Relaxed structures from a DFT study of cleavage through a sheet of Si on Al sites in the (01-12) plane of Al2O3 (R-3c); corundum-type structure, 2.05 Si per nm² or 1 per 2 primitive cells of the plane, neutral cell, cut between atomic planes 1.35 Å apart, with O outermost on both sides

They can include metastable forms, forms that only their symmetry keeps from distorting, and reference structures, such as a clean host or a free molecule. Many lattices were held, and may come from another functional. Learned potentials proposed many of the starting structures, and made any amorphous part.

A slab (23 Al, 36 O and 1 Si atoms), relaxed in r2SCAN with the first 20 atoms held:
60
Lattice="4.7554 -5.1259 0 4.7554 5.1259 0 0 0 21.6" pbc="T T F"
O 5.484 -0.995 9.728
O 1.649 1.568 9.728
O 6.405 1.568 9.728
O 5.484 4.131 9.728
Al 4.755 -2.787 10.085
Al 2.378 -0.224 10.085
Al 7.133 -0.224 10.085
Al 4.755 2.339 10.085
O 3.299 -1.67 10.793
O 3.834 0.893 10.793
O 8.59 0.893 10.793
O 3.299 3.456 10.793
Al 4.755 -0.554 11.501
Al 2.378 2.009 11.501
Al 7.133 2.009 11.501
Al 4.755 4.572 11.501
O 5.484 -2.346 11.858
O 1.649 0.217 11.858
O 6.405 0.217 11.858
O 5.484 2.78 11.858
O 3.991 -1.441 6.295
O 3.142 1.122 6.295
O 7.897 1.121 6.295
O 3.991 3.684 6.295
Al 4.618 -3.11 6.7
Al 2.515 -0.547 6.7
Al 7.27 -0.547 6.7
Al 4.619 2.016 6.7
O 6.203 -2.024 7.22
O 0.931 0.539 7.22
O 5.686 0.539 7.22
O 6.203 3.102 7.22
Al 4.773 -0.907 7.985
Al 2.36 1.656 7.985
Al 7.116 1.656 7.985
Al 4.773 4.219 7.985
O 4.022 -2.728 8.424
O 3.112 -0.165 8.425
O 7.866 -0.166 8.425
O 4.022 2.397 8.425
O 3.12 -3.182 13.157
O 4.013 -0.593 13.157
O 8.78 -0.642 13.162
O 3.071 1.966 13.239
Al 4.808 -2.456 13.603
Al 2.351 0.14 13.596
Al 7.127 0.122 13.583
Al 4.77 2.677 13.582
O 5.674 -3.935 14.311
O 6.214 -1.315 14.302
O 1.445 -1.323 14.386
O 5.692 1.247 14.36
Al 4.659 -0.253 14.864
Al 7.284 2.322 14.878
Al 4.627 4.892 14.875
Si 2.563 2.302 15.102
O 4 -1.9 15.271
O 7.901 0.642 15.281
O 3.172 0.678 15.294
O 3.996 3.18 15.278

A slab (23 Al, 36 O and 1 Si atoms, net moment 1 μB), relaxed in r2SCAN with the first 20 atoms held:
60
Lattice="4.7554 -5.1259 0 4.7554 5.1259 0 0 0 21.6" pbc="T T F"
O 5.484 -0.995 9.728
O 1.649 1.568 9.728
O 6.405 1.568 9.728
O 5.484 4.131 9.728
Al 4.755 -2.787 10.085
Al 2.378 -0.224 10.085
Al 7.133 -0.224 10.085
Al 4.755 2.339 10.085
O 3.299 -1.67 10.793
O 3.834 0.893 10.793
O 8.59 0.893 10.793
O 3.299 3.456 10.793
Al 4.755 -0.554 11.501
Al 2.378 2.009 11.501
Al 7.133 2.009 11.501
Al 4.755 4.572 11.501
O 5.484 -2.346 11.858
O 1.649 0.217 11.858
O 6.405 0.217 11.858
O 5.484 2.78 11.858
O 3.993 -1.441 6.294
O 3.143 1.121 6.294
O 7.899 1.12 6.294
O 3.994 3.684 6.294
Al 4.619 -3.11 6.7
Al 2.516 -0.547 6.7
Al 7.271 -0.548 6.699
Al 4.62 2.015 6.7
O 6.204 -2.024 7.219
O 0.932 0.539 7.22
O 5.687 0.538 7.219
O 6.204 3.101 7.22
Al 4.774 -0.908 7.985
Al 2.36 1.656 7.985
Al 7.117 1.655 7.985
Al 4.774 4.219 7.984
O 4.023 -2.728 8.424
O 3.112 -0.165 8.425
O 7.867 -0.167 8.424
O 4.023 2.397 8.424
O 3.121 -3.182 13.156
O 4.014 -0.594 13.155
O 8.78 -0.637 13.159
O 3.068 1.967 13.234
Al 4.808 -2.454 13.602
Al 2.352 0.146 13.598
Al 7.126 0.119 13.584
Al 4.764 2.675 13.584
O 5.677 -3.928 14.317
O 6.219 -1.322 14.307
O 1.444 -1.321 14.386
O 5.692 1.245 14.359
Al 4.653 -0.25 14.862
Al 7.284 2.324 14.875
Al 4.628 4.892 14.87
Si 2.55 2.31 15.11
O 3.999 -1.897 15.27
O 7.904 0.643 15.282
O 3.173 0.683 15.285
O 3.99 3.182 15.266

A periodic cell of the crystal with a sheet of the guest (23 Al, 36 O and 1 Si atoms), relaxed in r2SCAN with its height free:
60
Lattice="4.7554 -5.1259 0 4.7554 5.1259 0 -2.3777 -1.4917 10.4943" pbc="T T T"
O 4.026 -1.343 0.685
O 3.101 1.228 0.681
O 7.861 1.212 0.688
O 4.037 3.832 0.673
Al 4.755 -3.13 1.038
Al 7.102 -0.559 1.05
Al 4.769 1.957 1.03
Al 2.395 -0.566 1.081
O 1.453 -2.023 1.745
O 6.212 -2.021 1.753
O 0.922 0.546 1.763
O 5.679 0.529 1.773
Al 2.384 -3.468 2.471
Al 0.009 -0.898 2.491
Al 4.759 -0.915 2.486
Al 2.378 1.665 2.468
O 4.03 -2.696 2.825
O 3.107 -0.137 2.819
O 7.865 -0.136 2.823
O 4.034 2.436 2.798
O 0.74 -0.996 4.171
O 5.494 -1.004 4.18
O 1.651 1.57 4.17
O 6.412 1.568 4.171
Al 4.761 -2.784 4.541
Al 2.386 -0.227 4.541
Al 7.137 -0.227 4.535
Al 4.758 2.337 4.523
O 3.31 -1.678 5.243
O 3.849 0.872 5.194
O 3.307 3.452 5.22
O 3.838 -4.235 5.25
Al 2.378 -3.114 5.946
Al 2.387 1.998 5.933
Al 0.007 -0.557 5.964
Al 4.751 -0.555 5.972
O 0.74 -2.343 6.291
O 5.498 -2.344 6.324
O 1.658 0.205 6.302
O 6.401 0.219 6.317
O 3.193 1.852 7.548
O 3.078 -3.202 7.665
O -0.767 -0.685 7.663
O 4.04 -0.669 7.686
Al 2.385 -4.956 8.017
Al -0.002 -2.453 7.977
Al 4.735 -2.464 8.017
Al 2.373 0.2 8.065
O 1.423 -1.326 8.743
O 0.826 1.183 8.651
O 0.905 -3.872 8.757
O 6.237 -1.285 8.794
Al 2.364 -2.745 9.463
Al -0.008 -0.199 9.451
Al 4.745 -0.205 9.464
Si 2.377 2.543 9.577
O 3.092 -4.551 9.818
O 4.049 -2.029 9.819
O -0.77 -1.955 9.873
O 3.109 0.44 9.853

A periodic cell of the crystal with a sheet of the guest (23 Al, 36 O and 1 Si atoms, net moment 1 μB), relaxed in r2SCAN with its height free:
60
Lattice="4.7554 -5.1259 0 4.7554 5.1259 0 -2.3777 -1.4917 10.4923" pbc="T T T"
O 4.023 -1.338 0.679
O 3.097 1.233 0.675
O 7.858 1.217 0.684
O 4.038 3.853 0.666
Al 4.753 -3.123 1.033
Al 7.095 -0.554 1.046
Al 4.771 1.953 1.016
Al 2.395 -0.561 1.081
O 1.451 -2.02 1.737
O 6.212 -2.018 1.747
O 5.677 0.529 1.77
O 0.919 0.551 1.759
Al 2.384 -3.464 2.465
Al 0.009 -0.895 2.487
Al 4.758 -0.913 2.483
Al 2.378 1.669 2.462
O 4.029 -2.692 2.819
O 3.106 -0.135 2.813
O 7.864 -0.134 2.817
O 4.033 2.442 2.784
O 0.739 -0.995 4.163
O 5.494 -1.004 4.174
O 1.65 1.571 4.162
O 6.412 1.569 4.163
Al 4.762 -2.784 4.538
Al 2.385 -0.226 4.537
Al 7.136 -0.227 4.53
Al 4.757 2.338 4.514
O 3.837 -4.235 5.245
O 3.311 -1.678 5.236
O 3.85 0.869 5.177
O 3.307 3.452 5.209
Al 2.377 -3.112 5.938
Al 2.389 1.995 5.926
Al 0.008 -0.557 5.96
Al 4.748 -0.554 5.969
O 0.74 -2.343 6.28
O 5.499 -2.343 6.318
O 1.659 0.203 6.293
O 6.399 0.219 6.312
O 3.205 1.842 7.52
O 3.072 -3.201 7.656
O -0.778 -0.693 7.655
O 4.044 -0.674 7.684
Al 2.384 -4.95 8.01
Al -0.008 -2.46 7.962
Al 4.732 -2.473 8.009
Al 2.371 0.224 8.074
O 0.803 1.169 8.624
O 1.411 -1.33 8.737
O 0.901 -3.873 8.752
O 6.244 -1.277 8.806
Al -0.01 -0.197 9.438
Al 2.361 -2.741 9.453
Al 4.738 -0.206 9.456
Si 2.375 2.595 9.601
O 3.089 -4.549 9.812
O 4.052 -2.037 9.812
O -0.785 -1.943 9.879
O 3.108 0.409 9.852
